Simulation summary

trigonal CdMgS2 (#156), +2% isotropic strain within the (10-10) plane by B3PW91 -> calculated minimum direct band gap 3.185 eV
Sc2SbBi (R-3m) by r2SCAN meta-GGA -> DOS within ~0.2 eV of EF 0.158 states/eV per atom, mean Fermi speed 6.444 10⁵ m/s, modulus of rigidity (Hill average) 38.53 GPa, E_VRH 96.96 GPa, elastic constant C11 115.1 GPa, elastic constant C12 36.80 GPa
orthorhombic BeMg3S3Te (#38) by GGA-PBEsol -> isotropic aggregate VP 5.473 km/s, speed of sound (shear waves, polycrystal) 2.676 km/s, Debye characteristic temperature from elastic data 316.8 K
monoclinic Cu2HfSSe2 (#12) by r2SCAN meta-GGA -> median of the energy distribution of optical transitions 4.145 eV
rhombohedral AlBiO3 (#161) by r2SCAN meta-GGA -> E_form -2.3 eV atom⁻¹
monoclinic Ni3Pt4W2 (#12), uniaxial [100] strain of -2.4% by PET-OMat-S (machine-learned potential) -> volume 14 Å3/atom
CdBeSeTe (R3m) by GGA-PBEsol -> calculated minimum direct band gap 0.456 eV
orthorhombic Hf4TiW (#38) by r2SCAN meta-GGA -> DOS within ~0.2 eV of EF 1.089 states/eV per atom
Ni4InSn2Sb (I4/mmm) by GGA-PBEsol -> calculated density 8.477 g/cc, mean distance to the closest neighbouring atom 2.580 Å, lattice parameter along the a axis 5.174 Å, lattice constant c 10.37 Å, average distance from the Ni site to its 6 nearest neighbors 2.589 Å
triclinic HfPtS4 (#1), at a pressure of 6 GPa by HSE06+D3(BJ) -> calculated minimum direct band gap 1.213 eV
BiGeScTe4, 2D form, isotropic in-plane strain of +1% by GGA-PBEsol (remark: doubtful) -> conduction band minimum below the vacuum level 4.9 eV
Li2ZnTi3O8 (P213), +0.8% biaxial strain in the (001) plane by GGA-PBEsol (remark: without LO-TO splitting) -> ω_max(Γ) 712 1/cm
tetragonal Pb5S2SeTe2 (#107), at a pressure of 2 GPa by GGA-PBEsol -> calculated minimum direct band gap 0.218 eV
tetragonal Au3Ga4Sr2Zn (#115) by HSE06 hybrid DFT -> volume 21 Å3/atom
MgCdSc3Ag (I4/mmm), -2% biaxial strain in the (110) plane by HSE06 hybrid DFT -> DOS within ~0.4 eV of EF 0.591 states/eV per atom, strain energy Es 5.804 meV/atom, average in-plane stress (tensile positive) -1.928 GPa
hexagonal Ag4BaMg6 (#187) by r2SCAN meta-GGA -> lattice parameter along the a axis 7.913 Å, lattice constant c 4.604 Å, calculated density 4.753 g/cc, mean distance to the closest neighbouring atom 2.875 Å, shortest Ag–neighbor distance in the first coordination shell 2.737 Å, maximum distance from Ag to its first-shell neighbors 2.958 Å